The reaction O-H* + MoCp2H2 → O-MoH(C5H5)2* + H2 (MoCp2H2 = bis(cyclopentadienyl)dihydridomolybdenum) on amorphous SiO2 film surface with an areal OH density of 4.1/nm² (in-plane cell area 1.45 nm², pressure of the gas 10 Pa) was studied in transition-state theory on ωB97M-V//r²SCAN+rVV10 (remark: not checked against measurements; one patch of a glass that a learned potential made; the reference surface relaxed to a lower form; the slab has a lower form; the surface rearranged as it relaxed), where its log10 of the rate constant of desorption of the gaseous product in s⁻¹ (250 °C) equals 12.4.
The etch step (*Si)2(*SiH)Si(NH2) + HF(g) + H2O(g) → (*Si)2SiF(NH2) + *SiH2 + H2O(g) (HF breaking the Si-Si dimer bond, with H2O as the proton's relay) on Si(100)-(2×1) surface with one NH2 and one H per dimer (all NH2 on the same side of the dimer row) (periodic slab with a lateral area of 1.18 nm²) was studied in r²SCAN+rVV10, where its change in the cell's outward dipole (at the transition state, from the surface before the step) equals 0.44 e Å, its Hirshfeld charge of the reacting F atom (at the transition state) equals -0.16 e, its Hirshfeld charge of the reacting O atom (at the transition state) equals -0.12 e and its change in the cell's outward dipole (after the step, with any gaseous product gone, from the surface before the step) equals 0.04 e Å.
Within one-shot HSE06 on r²SCAN+rVV10 orbitals and geometries, an isolated slab with 6 metal-atom layers built from bulk P42/nmc HfO2 in the (001) orientation (orientation referred to a 3.6 Å × 3.6 Å × 5.2 Å cell, in-plane strain εxx = εyy = -1.5%, uncovered faces) (remark: not checked against measurements; the k-mesh can miss a band edge) is found to have an electron affinity (from the bulk band edge, mean of both faces) of 2.70 eV.
An O atom (bonded to 2 In and 1 Ga; 2.98 Å from the defect) at interstitial H (charge +1; as a hydroxyl; nearest metals Ga at 2.5 Å, In at 2.6 Å, In at 2.6 Å, In at 2.9 Å and In at 2.9 Å) in amorphous ternary oxide containing indium and gallium in a mole ratio of 1 to 2 was studied in HSE06 on r²SCAN geometries (remark: such values missed their lab check; a learned potential made the glass; includes a lasting rearrangement of the glass), where its quadrupole coupling C_Q of ¹⁷O equals 6.27 MHz.
HCN on a C54 TiSi2(131) surface terminated by both Si and Ti atoms (indexed with a < b < c) was studied in detailed balance with unit sticking on r²SCAN+rVV10//rev-vdW-DF2 (remark: the same calculation in rev-vdW-DF2 missed its lab check on binding energies; the surface itself rearranges), where its log10 of the desorption rate constant in s⁻¹ (200 °C) equals -5.7, its log10 of the desorption rate constant in s⁻¹ (300 °C) equals -1.8 and its log10 of the desorption rate constant in s⁻¹ (400 °C) equals 1.0.
Within harmonic transition-state theory on rev-vdW-DF2, the reaction Mo(C6H6)2* → Mo(cyclo[CCHCHCHCHCH])(C6H6)* + H* on Mo(110) precovered with 11.4 O per nm² (simulation cell of 1.75 nm² in the surface plane) (remark: this method missed its lab check on clean surfaces' barriers; includes a transfer of charge that depends on the cell, and is probably overstated; the layer has a lower arrangement that the search missed; the barrier may be too high, as the path starts above the reactants' lowest state; the layer rearranges into a higher form than its reference, and a lower one may exist) is found to have a log10 of the forward rate constant in s⁻¹ (200 °C) of 1.0, a log10 of the forward rate constant in s⁻¹ (300 °C) of 3.1 and a log10 of the forward rate constant in s⁻¹ (400 °C) of 4.5.
Within PBE0-D3(BJ)//ωB97X-D3(BJ), the unimolecular gas-phase decomposition of Au(NH3) to Au + NH3 (remark: not checked against measurements) is found to have a bond dissociation energy at 0 K of 0.54 eV.
The reaction Si-O + NH3 → Si-NH2 + H-O of one molecule with one Si-O bond in organosilicate glass (SiCOH) with one methyl group to each Si (modelled as Si22C22O33H66) (at one 1.62 Å bond picked as typical, with the attacked Si bonded to 3 O and 1 C, and the leaving O to 2 Si at an angle of 150° to the bond) was studied in rev-vdW-DF2 on r²SCAN+rVV10 geometries (remark: not checked against measurements; the glass is a bond-switching model), where its energy of the molecule beside the bond before it reacts (relative to the free gas and the empty glass) equals -0.13 eV.
The point defect O_N in beta-N4Si3 (lowest-energy configuration for each charge state) was studied in DD-r²SCAN (remark: a doubtful state; not checked against measurements), where its relaxation volume (charge -1, Fermi level at the valence band top) equals 1.7 Å³, its relaxation volume (charge -1, Fermi level at the conduction band bottom) equals -0.5 Å³, its slope of the formation energy with tensile biaxial strain in the (001) plane (charge -1, Fermi level at the valence band top) equals -125 meV/%, its slope of the formation energy with tensile strain under uniaxial stress along [100] (charge -1, Fermi level at the valence band top, minimum over orientations) equals -81 meV/% and its slope of the formation energy with tensile strain under uniaxial stress along [100] (charge -1, Fermi level at the valence band top, maximum over orientations) equals 30 meV/%.
Within HSE06, manganese at the carbon position in zinc blende SiC (q = +1, 2 unpaired spins, Mn relaxed into an interstitial-vacancy-like geometry) (remark: from a small supercell, whose images affect the defect strongly) is found to have an on-site force constant of Mn (softest direction) of 7.7 eV/Å², an on-site force constant of Mn (intermediate direction) of 23.6 eV/Å² and an on-site force constant of Mn (stiffest direction) of 23.6 eV/Å².
F on O's site in amorphous InGaZnO4 (cooled at 3 K/ps) (at an O site originally bonded to Ga at 1.85 Å, Zn at 2.03 Å, Zn at 2.07 Å, Zn at 2.09 Å) was studied in r²SCAN (remark: a learned potential made the glass; not checked against measurements; one site in one model), where its transition level below conduction band (+1/-1) equals -1.04 eV.
Within HSE06 ΔSCF on r²SCAN+rVV10 geometries, an F atom (bonded to S, and to Al of the surface) of intact adsorbed SF6 on bare alpha-Al2O3 (0001) (θ = 0.73 nm⁻²) (remark: its lab check passed, but had no case like this; less sure, as electrons probably drifted into a level that the hole pulls down) is found to have a core-level F 1s binding energy (from the vacuum level of the adsorbate-free surface, calibrated to one measured line) of 694.48 eV.
Within r²SCAN+rVV10, a polar o-phase (Pca21) ZrO2 (011) film with 4 layers of metal ions and vacuum on both sides (c-axis polarization, per 38 Å² cell: 1 extra OH⁻ on the positive side, 1 extra H⁺ on the negative side) (remark: not checked against measurements) is found to have a surface stress along the cell's 5.27 Å edge (positive if tensile) of -0.80 N/m, a surface stress perpendicular to the cell's 5.27 Å edge (positive if tensile) of 3.35 N/m and a magnitude of the shear surface stress along the cell's 5.27 Å edge of 0.10 N/m.
the aqueous cleavage of the Ge-O bond of GeF3-OSiH3 (a cluster model of SiGe's oxide) by HF2⁻ (3 further explicit waters, etchant at 1 mol/L, associative path) was studied in PBE0-D3(BJ)/SMD//B3LYP-D4 (remark: this method missed its lab check), where its Gibbs energy of the reactant complex relative to the separated reactants (25 °C) equals 34.7 kJ/mol, its Gibbs energy of the first intermediate relative to the separated reactants (adduct, 25 °C) equals -47.1 kJ/mol, its Gibbs energy of the second transition state relative to the separated reactants (Ge-F forms and H transfer, 25 °C) equals -33.4 kJ/mol, its Gibbs energy of the second intermediate relative to the separated reactants (adduct, 25 °C) equals -73.1 kJ/mol, its Gibbs energy of the third intermediate relative to the separated reactants (adduct, 25 °C) equals -75.4 kJ/mol and its Gibbs energy of the fourth transition state relative to the separated reactants (Ge-O breaks, 25 °C) equals -32.0 kJ/mol.
Within LAK on r²SCAN geometries, a Ga atom (bonded to 5 O; 2.51 Å from the defect) at interstitial H (charge -1; as a hydroxyl; nearest metals Ga at 2.4 Å, Ga at 2.5 Å, In at 2.7 Å, Ga at 2.8 Å and In at 3.0 Å) in amorphous In-Ga oxide (In:Ga = 3:1) (remark: such values missed their lab check; a learned potential made the glass; it may ionize in a larger cell; metals trap two of the electrons, and in HSE06 such forms are almost never as stable as charge +1; includes a lasting rearrangement of the glass) is found to have a quadrupole coupling C_Q of ⁷¹Ga of 20.3 MHz.
Within PBE0-D3(BJ)/SMD//B3LYP-D4 with no outer waters and a literature proton hydration energy, the aqueous half-reaction [RuO2(OH)(H2O)2]⁺ + H2O + 2 e⁻ ⇌ [Ru(OH)5(H2O)]⁻ (remark: the same calculation in ωB97M-V/SMD missed its lab check; the method's mean absolute error on like measurements is 0.38 V; a closed shell was kept, though an open one is lower) is found to have a standard reduction potential vs SHE of 0.90 V.
Within r²SCAN+rVV10, the reaction Si-O + H2O → Si-OH + H-O of one molecule with one Si-O bond in vitreous Hf2Si2O5N2 (one site selected for a low-lying transition state and product, d(Si–O) = 1.62 Å, ∠Si–O–Si = 132°, attacked Si with 3 O and 1 N neighbors, leaving O with 2 Si) (remark: a learned potential made the glass; other bonds change too; rough, as the saddle's unstable mode wasn't resolved; includes a lasting rearrangement of the glass) is found to have a zero-point correction to the transition-state energy (relative to the free gas and the empty glass) of 0.07 eV.
Within r²SCAN-D4//ωB97X-D3(BJ), the ionizing electron–CH2SiH3 collision in the gas phase that yields the SiH3 cation, a neutral CH2 fragment and 2 free electrons (parent molecule: silylmethyl radical) (remark: not checked against measurements) is found to have a thermochemical threshold energy at 0 K of 12.30 eV.
the gas-phase dissociation NCl3⁺ → NCl2 + Cl⁺ was studied in ωB97M-V//ωB97X-D3(BJ) (remark: not checked against measurements), where its dissociation energy at 0 K equals 4.95 eV.
Within B3LYP-D4/C-PCM, the intermediate in the aqueous cleavage of the Si-Si bond of Si(SiH3)2(OH)-SiH3 (a cluster model of silicon) by water (helped by F⁻) (3 further explicit waters, etchant at 1 mol/L, direct path with no adduct; at this point: with the bond broken and a new group on the center) is found to have a Si-Si distance (bond to the leaving group) of 4.180 Å.
Within r²SCAN+rVV10, Pca2₁ Hf0.5Zr0.5O2 with 6.25% Cd on cation sites, compensated by vacancies on 3.12% of O sites (no applied stress, random alloy modelled by one Hf15Zr15Cd2O62 SQS, single-domain, axis convention: 1 the longest axis, 3 parallel to P on the fluorite-referenced branch) (remark: not checked against measurements) is found to have an elastic constant C11 of 362 GPa, an elastic constant C22 of 365 GPa, an elastic constant C33 of 372 GPa, an elastic constant C23 of 128 GPa, an elastic constant C13 of 120 GPa and an elastic constant C12 of 147 GPa.
Within TASK, a Si vacancy (V_Si) near the interface of SiO2 with the polar basal faces of 4H-SiC (z = 3.2 Å on the 4H-SiC side of interface 1 (Si-face (0001) 4H-SiC against SiO2), bonded to 4 C atoms) (remark: one site in one model; shallow levels aren't counted; the defect moves or rebonds away from this site) is found to have a stable charge with the Fermi level at the VBM of 4H-SiC of 2 e and a stable charge with the Fermi level at the CBM of 4H-SiC of -4 e.
the reaction OSiO* → SiO* + O* on Al-terminated Al3Ta(110) was studied in harmonic transition-state theory on r²SCAN+rVV10//rev-vdW-DF2 (remark: the same calculation in rev-vdW-DF2 missed its lab check on barriers; the surface itself rearranges; only an estimate, as no saddle converged), where its log10 of the forward rate constant in s⁻¹ (200 °C) equals 5.3, its log10 of the forward rate constant in s⁻¹ (300 °C) equals 6.6, its log10 of the forward rate constant in s⁻¹ (400 °C) equals 7.6 and its log10 of the backward rate constant in s⁻¹ (300 °C, per site at unit coverages) equals 13.0.
[Ru(NH3)(H2O)5]²⁺ + NH3 ⇌ [Ru(NH3)2(H2O)4]²⁺ + H2O in water was studied in LC-ωPBE-D3(BJ)/SMD//B3LYP-D4 with no outer waters (remark: the same calculation in ωB97M-V/SMD missed its lab check; the method's mean absolute error on like measurements is 8.8 log units), where its log10 of the binding constant at 25 °C equals 9.7.
B4Mg2Ru5 (Pbam) (r2SCAN-optimized geometry with lattice parameters c < a < b) was studied in HSE06, where its ballistic conductance per area (across the (111) plane) equals 0.370 ×10¹⁵ S/m².
Within B3LYP-D4/C-PCM, the third intermediate in the aqueous cleavage of the Si-O bond of SiF3-OB(OH)2 (a cluster model of borosilicate glass) by water (3 further explicit waters, in pure water, associative path; at this point: adduct) is found to have a Si-O distance (bond to the leaving group) of 2.020 Å.
An O atom (bonded to 2 In, 1 Ga and 1 Zn; 2.76 Å from the defect) at an O vacancy holding one H (charge -1; as H on metal; the missing O was bonded to 2 In and 1 Zn; nearest metals In at 2.0 Å, Zn at 2.3 Å, In at 2.5 Å, Ga at 2.8 Å and Ga at 3.4 Å) in In-Ga-Zn oxide (amorphous, 3:2:1 metal atomic ratio) was studied in r²SCAN (remark: not checked against measurements; a learned potential made the glass; it may ionize in a larger cell; metals trap two of the electrons, and in HSE06 such forms are almost never as stable as charge +1; without the cell's charged background, about 0.2 eV higher per unit of positive charge; with the core hole its sign may differ), where its initial-state O 1s binding-energy shift (relative to its element's mean in the defect-free film) equals 0.90 eV and its initial-state O 1s binding-energy shift (relative to the same atom without the defect) equals -0.07 eV.
Within r²SCAN+rVV10, H adsorbed on a freestanding phosphorene monolayer is found to have a most stable charge with Fermi level in mid gap of 0.00 e.
The reaction RuCp2 → C10H9Ru* + H* (by C-H scission, on the surface's metal atoms; RuCp2 = bis(cyclopentadienyl)ruthenium) on Ru(0001), with a quarter layer of O in hcp hollows (2×2) (1.01 nm² cell) was studied in r²SCAN+rVV10, where its Bader charge of the reacting Ru atom at the transition state equals 0.14 e, its Bader charge of the reacting C atom at the transition state equals -0.28 e and its Bader charge of the reacting H atom at the transition state equals -0.04 e.
Within r²SCAN+rVV10, the reaction Mo(CO)5* + H2 → Mo(CO)4(H2)* + CO on Cu2O(100) with 5.6 bridging OH per nm² (a model of copper's native oxide), carrying the product of Mo(CO)6 → Mo(CO)5* + CO (lateral cell area: 1.43 nm²) is found to have a length of the new Mo-H bond in the product of 2.03 Å.
PF3 adsorbed on Ni/Si-terminated NiSi(111) was studied in rev-vdW-DF2, where its zero-point energy change on adsorption equals 0.05 eV, its net Bader charge on the adsorbate equals -0.03 e, its work function change on adsorption (one adsorbate per 1.16 nm²) equals 0.03 eV and its highest harmonic wavenumber of the adsorbate equals 824 cm-1.
an isolated pair of neutral Si and Te atoms (lowest electronic state found, relative to the separate atoms) was studied in scalar-relativistic LDA (remark: not checked against measurements), where its interaction energy (2 Å apart) equals -4.715 eV.